{"compound": "trigonal Mg₂BaN₂", "space_group": "No. 164", "method": "DFT (PBEsol)", "remark": "without LO-TO splitting", "highest phonon wavenumber at q = 0 (without LO–TO splitting) [cm-1]": 475}
{"compound": "Mg2Hf2GeO8", "space_group": "C2", "method": "DFT (PBEsol)", "ΘD (elastic) [K]": 375.8}
{"compound": "rhombohedral Ga₂Au₂S₃Se", "space_group": "No. 160", "method": "rVV10", "calculated Eg [eV]": 0.0}
{"compound": "monoclinic PtBa₄P", "space_group": "No. 10", "system": "biaxially strained by +0.5% in the (010) plane", "method": "DFT (PBEsol)", "softest optical mode frequency at q = 0 (negative if unstable) [cm-1]": 44.67}
{"compound": "orthorhombic W₂RuTiN₄", "space_group": "No. 38", "method": "DFT (PBEsol)", "formation energy per atom [eV/atom]": -0.6}
{"compound": "Cu2ZnSiSSe3", "space_group": "Cm", "system": "+0.8% biaxial strain in the (001) plane", "method": "DFT (PBEsol)", "remark": "without LO-TO splitting", "highest phonon wavenumber at q = 0 (without LO–TO splitting) [cm-1]": 444}
{"compound": "monoclinic Mg₂SiGeN₄", "space_group": "No. 7", "method": "DFT-LDA", "remark": "doubtful: it includes the strain energy of another functional's geometry", "energy relative to the composition-weighted average of MgSiN₂ and MgGeN₂ in their Pna21 forms [meV atom⁻¹]": 1.838}
{"compound": "tetragonal CrVMoNbC₂", "space_group": "No. 99", "method": "DFT (r2SCAN)", "unit-cell parameter a [Å]": 3.107, "c lattice constant [Å]": 7.144, "mass density [g/cm³]": 7.607, "average distance from each atom to its closest neighbor [Å]": 2.023, "mean nearest-neighbour (NN) separation for chromium [Å]": 1.934, "mean nearest-neighbour (NN) separation for vanadium [Å]": 1.971}
{"compound": "monoclinic Y₄LaSi₂O₁₂", "space_group": "No. 12", "method": "WC", "remark": "doubtful: it includes the strain energy of another functional's geometry", "energy relative to the composition-weighted average of Y₅Si₂O₁₂ and La₅Si₂O₁₂ in their C2/m forms [meV atom⁻¹]": -5.057}
{"compound": "tetragonal Zr₃Ag", "space_group": "No. 139", "system": "cell parameters taken from MgZr₃", "method": "DFT (PBEsol)", "softest optical mode frequency at q = 0 (negative if unstable) [cm-1]": 69.14}
{"compound": "triclinic InMnAgS₃", "space_group": "No. 1", "method": "DFT (PBEsol)", "formation energy per atom [eV/atom]": -0.5}
{"compound": "orthorhombic PdY", "space_group": "No. 63", "system": "uniaxial strain ∥ [010]: -1.2%", "method": "MACE-MPA-0 (machine-learned potential)", "remark": "without LO-TO splitting", "highest phonon wavenumber at q = 0 (without LO–TO splitting) [cm-1]": 150}
{"compound": "monoclinic Sn₃Pb₃SeS₅", "space_group": "No. 8", "system": "biaxially strained by +0.75% in the (100) plane", "method": "hybrid DFT (HSE06)", "unit-cell parameter a [Å]": 7.025, "lattice constant b [Å]": 12.33, "c lattice constant [Å]": 8.044, "mass density [g/cm³]": 6.068, "average distance from each atom to its closest neighbor [Å]": 2.753, "shortest Pb nearest-neighbour distance [Å]": 2.773}
{"compound": "orthorhombic ordered BaSn₀.₅Ge₀.₅", "space_group": "No. 38", "system": "biaxially strained by +0.75% in the (001) plane", "method": "MACE-MPA-0 (machine-learned potential)", "total energy per atom referenced to zero strain [meV atom⁻¹]": 0.858, "⟨σ∥⟩ (tension positive) [GPa]": 0.496}
{"compound": "tetragonal Hf₅Ta₂", "space_group": "No. 139", "method": "DFT (r2SCAN)", "remark": "without LO-TO splitting", "highest phonon wavenumber at q = 0 (without LO–TO splitting) [cm-1]": 159}
{"compound": "δ′-dititanium nitride", "system": "biaxially strained by -2% in the (100) plane", "method": "DFT (r2SCAN)", "density of states within about 0.2 eV of the Fermi energy [states/eV per atom]": 0.443, "total energy per atom referenced to zero strain [meV atom⁻¹]": 12.48, "⟨σ∥⟩ (tension positive) [GPa]": -8.102}